DFT results

Q: What does hybrid DFT (HSE06) give for interstitial Si in Si-I (charge -1, spin 1/2, about C2v symmetry, nucleus: Si with 4 Si at 2.35 to 2.36 Å, 5.99 Å from the atom with the most spin, mean of 4 alike) (remark: probably depends on the cell's size; sensitive to the k-mesh)?
A: The atomic spin population (Voronoi partitioning) is 0.001 electrons and the s contribution to the site's PAW-sphere spin magnetisation is 0.001 electrons.

Task: estimate the r²SCAN on HSE06 geometries result for a vacant O site neighboring a Sn dopant on a Hf site in m-HfO2 (charge -1, spin 1/2, on the O site with 3 Hf at a mean 2.08 Å, about C1 symmetry, nucleus: Hf with 6 O at 2.03 to 2.24 Å, 3.0 Å from the atom with the most spin).
Answer: atomic spin population (Voronoi partitioning) 0.130 electrons

Task: estimate the hybrid DFT (HSE06) result for a C dopant on a Si site neighboring a C dopant on a N site in beta-Si3N4 (charge +2, spin 1/2, on the N site with 3 Si at a mean 1.73 Å, about Cs symmetry, nucleus: Si with 4 N at 1.71 to 1.74 Å, 2.78 Å from the atom with the most spin, mean of 2 alike).
Answer: atomic spin population (Voronoi partitioning) 0.021 electrons, s contribution to the site's PAW-sphere spin magnetisation 0.008 electrons, site-projected net spin of p character (PAW sphere) 0.013 electrons and d-orbital spin population in the atom's PAW sphere 0.003 electrons

Q: What does r²SCAN on HSE06 geometries give for a vacant C site neighboring a Mg dopant on a Si site in 4H-SiC (4H polytype, charge -1, spin 1/2, on the hexagonal site of C and the quasi-cubic site of Si, about Cs symmetry, nucleus: C with 4 Si at 1.87 to 1.90 Å, 4.88 Å from the atom with the most spin, mean of 2 alike)?
A: The atomic spin population (Voronoi partitioning) is 0.031 electrons.

Task: estimate the PBEsol on HSE06 geometries result for P on Si's site next to a vacancy of Si in alpha-quartz SiO2 (P3221) (charge 0, spin 1/2, about C1 symmetry, nucleus: Si with 4 O at 1.60 to 1.69 Å, 2.44 Å from the atom with the most spin).
Answer: atomic spin population (Voronoi partitioning) 0.008 electrons

Q: What does r²SCAN on HSE06 geometries give for H at an interstitial site neighboring a F dopant on an O site in sinoite (Si2N2O) (charge -1, spin 1/2, about Cs symmetry, nucleus: F with 2 Si at 1.90 to 1.94 Å, part of the defect, 1.9 Å from the atom with the most spin) (remark: this charge is never the stable one)?
A: The atomic spin population (Voronoi partitioning) is 0.075 electrons.

Task: estimate the hybrid DFT (HSE06) result for a vacant Si site in zinc-blende Si0.5Ge0.5 (an ordered alloy, charge -1, spin 3/2, about Td symmetry, nucleus: Si with 4 Ge at 2.40 to 2.41 Å, 6.17 Å from the atom with the most spin, mean of 12 alike).
Answer: atomic spin population (Voronoi partitioning) 0.017 electrons, s contribution to the site's PAW-sphere spin magnetisation 0.001 electrons, site-projected net spin of p character (PAW sphere) 0.006 electrons and d-orbital spin population in the atom's PAW sphere 0.001 electrons